reaction Mo(PhEt)2(g) + 8 N2H4(g) → Mo(s) + 16 HCN(g) + 18 H2(g), PhEt: ethylbenzene
functional: rev-vdW-DF2
remark: this method missed its lab check, putting depositions too far uphill
E_elec(products) − E_elec(reactants): 19.85 eV
ΔG at 200 °C with each gas at 1 bar: -2.12 eV
ΔG at 300 °C with each gas at 1 bar: -5.66 eV
ΔG at 400 °C with each gas at 1 bar: -9.24 eV

amorphous SiO2 with 4.1 OH per nm², reaction O-H* + GaMe3 → O-GaMe2* + CH4 (GaMe3 = trimethylgallium), 1.45 nm² cell
functional: r2SCAN+rVV10
remark: one patch of a glass that a learned potential made; the slab has a lower form
dTS(H–C) of the bond formed in the reaction: 1.41 Å
dTS(Ga–O) of the bond formed in the reaction: 3.04 Å
dTS(O–H) of the bond cleaved in the reaction: 1.23 Å
dTS(Ga–C) of the bond cleaved in the reaction: 2.15 Å
lower bound on the imaginary frequency of the transition state: 1001 cm-1
zero-point correction to the TS energy referenced to the separated reactants: -0.05 eV

the reaction SiCl3N(C(CH3)(NCH3))(CH3)* → Me-amd* + SiCl3* on Si-terminated CoSi2(111), Me-amd: N,N'-dimethylacetamidinate
functional: optB88-vdW//rev-vdW-DF2
remark: not checked against measurements; a lower, chelated state may have been missed
reaction energy for separately adsorbed reactants and products: -1.17 eV

the gas-phase reaction Hf(CH3)2Cp2 + SiCl(OSiH3)3 → Hf(CH3)Cp2Cl + Si(CH3)(OSiH3)3, second reactant: a molecular model of a chloride; surface modeled: silica
functional: transition-state theory with Eckart tunneling on ωB97M-V//ωB97X-D3(BJ)
remark: not checked against measurements; part of the path wasn't followed, so the barrier may be higher
decadic logarithm of the reaction rate constant in cm³ per molecule per second at 100 °C in the high-pressure limit: -34.4
decadic logarithm of the reaction rate constant in cm³ per molecule per second at 200 °C in the high-pressure limit: -31.0
decadic logarithm of the reaction rate constant in cm³ per molecule per second at 300 °C in the high-pressure limit: -28.8
decadic logarithm of the reaction rate constant in cm³ per molecule per second at 400 °C in the high-pressure limit: -27.2

the reaction SiBr* → Br* + Si* on Si-terminated HfSi(210) (axes b < c < a)
functional: RPBE//rev-vdW-DF2
remark: not checked against measurements
reaction energy for separately adsorbed reactants and products: -0.50 eV

amorphous-phase In2O3, O atom (neighbours In at 2.13 Å (which has 6 O), In at 2.15 Å (5 O), In at 2.18 Å (6 O), In at 2.43 Å (5 O); 3.04 Å from the defect) at an O vacancy (charge +2; the missing O was bonded to 3 In; nearest metals In at 2.1 Å, In at 2.5 Å, In at 3.3 Å, In at 3.4 Å and In at 3.5 Å)
functional: HSE06 ΔSCF on r2SCAN geometries
remark: not checked against measurements; a learned potential made the glass; includes a lasting rearrangement of the glass; without the cell's charged background, about 0.2 eV higher per unit of positive charge
O 1s BE shift vs. mean O BE of the defect-free film: 0.37 eV

beta-Si3N4 [P63/m], C on Si's site next to C on Si's site, charge -2, atom: N with 2 C at 1.45 Å and 1 Si at 1.79 Å, 1.5 Å from the defect
functional: HSE06 ΔSCF on r2SCAN geometries
remark: such values missed their lab check
nitrogen 1s core-electron binding energy minus its value at the same site in the defect-free lattice: -0.12 eV
N 1s XPS chemical shift vs. the mean of all nitrogen sites in the defect-free crystal: -0.02 eV

In-doped m-HfO2 (P21/c), 6.25 cat% In, with 1.56% compensating O vacancies, clamped to the polar phase's (001) plane at -2% biaxial strain, in its own lowest orientation, one quasi-random Hf30In2O63 cell
functional: LDA
remark: not checked against measurements
mean static relative permittivity at constant strain: 16.5
static ε^S33 in the film frame, long axis along the normal and twofold axis in the plane: 14.3
direction-averaged optical permittivity: 4.98
ε_min^S (static, smallest principal value): 14.0
intermediate principal static dielectric constant at constant strain: 17.3
largest principal static dielectric constant at fixed strain: 18.2

zinc-blende GeSi, substitutional In impurity at the Si site, ordered model, charge -1
functional: HSE
on-site IFC of In (isotropic): 11.0 eV/Å²

the gas-phase reaction AlCpCl2 → AlCl2 + Cp
functional: ωB97M-V//PBE0-D3(BJ)
remark: not checked against measurements
reaction enthalpy for bond cleavage at 298 K: 347.5 kJ/mol
Gibbs free energy change of the reaction at 298 K and 1 bar: 291 kJ/mol
Gibbs free energy change of the reaction at 500 K and 1 bar: 253 kJ/mol
Gibbs free energy change of the reaction at 700 K and 1 bar: 216 kJ/mol

borosilicate glass (BSG) with 4 B atoms per 15 Si atoms (Si30B8O72 cell), reaction B-O + NH3 → B-NH2 + H-O of one molecule with one B-O bond, at one 1.37 Å bond picked for a low product, with the attacked B bonded to 3 O, and the leaving O to 2 B at an angle of 130° to the bond
functional: PBE0-D3(BJ) on r2SCAN+rVV10 geometries
remark: the same calculation in r2SCAN+rVV10 missed its lab check on reaction energies; the glass is a bond-switching model
energy of the product minus that of the free molecule plus the empty glass: -0.66 eV

uncovered Ru(0001) compared with a SiOCH surrogate, methylated amorphous SiO2 carrying 2.8 Si-bound CH3 and 1.4 OH per nm², initial uptake of tricarbonyl(2,3-dimethylbutadiene)ruthenium with no inhibitor, precursor at 10 Pa
functional: transition-state theory on rev-vdW-DF2//r2SCAN+rVV10 (no better than guessing on published processes)
remark: this method missed its lab check on sticking probabilities; first steps on ideal surfaces, not a film's selectivity; one patch of a glass that a learned potential made; the slab may have a lower form; this approach missed its lab check on selectivity; uptake on Ru(0001) may be too high; uptake on SiOCH may be too low
log10[uptake rate on Ru(0001) / uptake rate on SiOCH] at 150 °C: 14.3

SiO2/strained-Si0.75Ge0.25(110) (in-plane lattice constant of Si), Si dangling bond (backed by three O) (charge 0; spin moment 1 μB; 4.3 Å into the amorphous SiO2 from the interface; nearest its centre are Si at 0.0 Å, O at 1.6 Å and O at 1.6 Å) in a stack
functional: PBEsol on HSE06 geometries
remark: atoms' shifts narrowly missed their lab check; one small model of the interface
defect-induced initial-state O 1s CLS of a single atom at 3.5 Å from the centre of the defect: 0.01 eV
defect-induced initial-state O 1s binding-energy shift averaged over 2 atoms 3.7 Å from the defect center: 0.01 eV
defect-induced initial-state O 1s CLS of a single atom at 3.8 Å from the centre of the defect: 0.00 eV
defect-induced initial-state O 1s CLS of a single atom at 3.9 Å from the centre of the defect: 0.01 eV
defect-induced initial-state O 1s binding-energy shift averaged over 2 atoms 4.0 Å from the defect center: 0.01 eV
defect-induced initial-state O 1s CLS of a single atom at 4.1 Å from the centre of the defect: 0.00 eV

barium-doped ZrO2 in the polar Pca2_1 phase, Ba on 3.12% of cation sites with compensating V_O on 1.56% of O sites, clamped to the polar phase's (111) plane at +2% biaxial strain, in its own lowest orientation, one quasi-random Zr31BaO63 cell
functional: GGA-PBEsol
remark: not checked against measurements
shortest cell edge in the pseudocubic setting: 5.094 Å
intermediate pseudocubic lattice constant: 5.127 Å
longest pseudocubic lattice parameter: 5.321 Å

RuO(acac) adsorbed on Ru(0001), acac: acetylacetonate
functional: r2SCAN+rVV10//rev-vdW-DF2
remark: the same calculation in rev-vdW-DF2 missed its lab check
formation energy relative to Ru(s), CH4(g), H2O(g) and H2(g): 5.06 eV

amorphous In-Ga oxide (In:Ga = 3:1), In atom (bonded to 6 O; 3.68 Å from the defect) at interstitial H (charge -1; as H on metal; nearest metals In at 1.8 Å, In at 2.0 Å, Ga at 2.4 Å, In at 2.9 Å and In at 3.5 Å)
functional: r²SCAN
remark: not checked against measurements; a learned potential made the glass; usually not the lowest form at this charge; includes a lasting rearrangement of the glass; without the cell's charged background, about 0.2 eV higher per unit of positive charge; with the core hole its sign may differ
initial-state In 1s core-level binding energy shift relative to the In average in the defect-free film: -0.11 eV
initial-state ΔBE(In 1s) vs. the same atom without the defect: -0.20 eV

Pca2_1 HfO2 (101) slab in vacuum (8 cation layers), polar axis c, with 4 H2O taken up on each face per 36 Å² cell
functional: one-shot HSE06 on r2SCAN+rVV10 orbitals and geometries
remark: not checked against measurements; it may have no barrier to the lower form; some molecules are loosely bound and turn easily; sensitive to the arrangement of H; only metastable; the k-mesh can miss a band edge
bulk-referenced electron affinity (positive polarization face): 0.07 eV
electron affinity of the P− face measured from the bulk EC: 2.32 eV

aqueous [Cu(C3H4N2)2]⁺, linear, singlet, ligand bound by 2 ring N, protonated at ring N ×2; ligand, in any protonation state: pyrazole
functional: ωB97M-V/SMD//B3LYP-D4 with 12 explicit outer waters
total charge on the outer waters from IAO population analysis: 0.13 e

SiHMe3 adsorbed on bare NiAl(110), coverage 1.08 per nm², intact
functional: r2SCAN+rVV10
shortest H-Ni bond length between adsorbate and surface: 1.66 Å
largest Δr(Si–H) upon adsorption: 0.053 Å
largest Δr(Si–C) upon adsorption: -0.010 Å

baddeleyite (zirconium(IV) oxide), substitutional Ti impurity at the Zr site, charge +2, spin 1, about C1 symmetry, nucleus: Zr with 7 O at 2.02 to 2.33 Å, 2.33 Å from the atom with the most spin
functional: PBEsol on HSE06 geometries
remark: not checked against measurements; a lower, rearranged state exists
quadrupolar coupling constant of ⁹¹Zr: 25.8 MHz

gaseous Mo(CO)4(N2)⁻, anion of: tetracarbonyl(dinitrogen)molybdenum
functional: ωB97M-V//ωB97X-D3(BJ)
ground-state 2S + 1 value: 2

gaseous BCl2(NEtMe)
functional: PBE0-D3(BJ)
molecular dipole: 3.20 D
energy of the highest-lying occupied molecular orbital: -7.49 eV
calculated HOMO-LUMO separation: 7.20 eV
ZPVE: 312.5 kJ/mol
standard molar entropy S°_m(298 K): 391 J/(mol K)
harmonic IR peak position of the most intense band: 952 cm-1

amorphous InGaZnO4 of low density (5.53 g/cm³), O atom (bonded to 2 In, 1 Ga and 1 Zn at 1.92 to 2.31 Å), defect-free, quenched sample 2
functional: r2SCAN with semicore states
remark: such values missed their lab check; a learned potential made the glass
NQCC C_Q for ¹⁷O: 4.06 MHz

Co (0001) surface, no adsorbates, etch step NF3(g) → 2 F (each on 3 Co) + NF (on 3 Co) (NF3 breaking its N-F bond), 0.84 nm² cell
functional: rev-vdW-DF2//r2SCAN+rVV10
remark: not checked against measurements
adsorption energy before reaction (negative if bound): -0.28 eV
ΔE_rxn (separated reactants → product): -5.63 eV